ωB97M-V//ωB97X-D3(BJ) gives gaseous CFClBr2 (name: dibromochlorofluoromethane) (remark: not checked against measurements) an adiabatic ionization energy (the cation is rearranged) of 10.35 eV, a vertical electron affinity of 0.01 eV, an adiabatic electron affinity of 1.27 eV and an anion vertical detachment energy of 2.93 eV.

PBE0-D3(BJ)//ωB97X-D3(BJ) predicts that gaseous In(MeCp) (name: (methylcyclopentadienyl)indium) (remark: not checked against measurements; a structure keeps a stray imaginary mode) has an adiabatic ionization energy of 7.40 eV.

PBE0-D3(BJ)//ωB97X-D3(BJ) gives gaseous MnO2F (name: fluorodioxomanganese) (remark: not checked against measurements; a ground state's spin is unsure) an adiabatic ionization energy (the cation is rearranged) of 9.41 eV, a vertical electron affinity of 2.92 eV and an anion vertical detachment energy of 3.63 eV.

ωB97M-V//ωB97X-D3(BJ) predicts that gaseous NF2Cl (name: chlorodifluoroamine) (remark: not checked against measurements) has an adiabatic ionization energy of 11.16 eV and an adiabatic electron affinity (the anion is in loosely held pieces) of 2.27 eV.

ωB97M-V//ωB97X-D3(BJ) gives gaseous ZnMeBr (name: bromo(methyl)zinc) (remark: not checked against measurements) an adiabatic ionization energy of 10.14 eV, an adiabatic electron affinity of 0.24 eV and an anion vertical detachment energy of 1.32 eV.

B2GP-PLYP-D3(BJ)//ωB97X-D3(BJ) gives gaseous Ge2H4 (name: digermene) (remark: not checked against measurements) an adiabatic ionization energy of 7.80 eV, a vertical electron affinity of 0.50 eV and an adiabatic electron affinity of 1.44 eV.

PBE0-D3(BJ)//ωB97X-D3(BJ) gives gaseous Fe(CO)3(NMe3) (name: tricarbonyl(trimethylamine)iron) (remark: not checked against measurements; a ground state's spin is unsure) an adiabatic ionization energy of 6.31 eV.

CCSD(T)//ωB97X-D3(BJ) predicts that gaseous RuF(CO)2 (name: dicarbonylfluororuthenium) (remark: not checked against measurements; a ground state's spin is unsure) has an adiabatic ionization energy of 9.22 eV.

B2GP-PLYP-D3(BJ)//ωB97X-D3(BJ) predicts that gaseous GaMe2Et (name: ethyldimethylgallium) (remark: not checked against measurements) has an adiabatic ionization energy of 8.05 eV.

CCSD(T)//ωB97X-D3(BJ) predicts that gaseous GeH3Br (name: bromogermane) (remark: not checked against measurements) has an adiabatic ionization energy of 10.26 eV, an adiabatic electron affinity of 0.33 eV and an anion vertical detachment energy of 2.12 eV.

CCSD(T)//ωB97X-D3(BJ) gives gaseous SiMe3(NEt2) (name: (diethylamino)trimethylsilane) (remark: not checked against measurements) an adiabatic ionization energy of 7.47 eV.

B2GP-PLYP-D3(BJ)//ωB97X-D3(BJ) gives gaseous CH3CO (name: acetyl radical) an adiabatic ionization energy of 6.92 eV and an adiabatic electron affinity of 0.29 eV.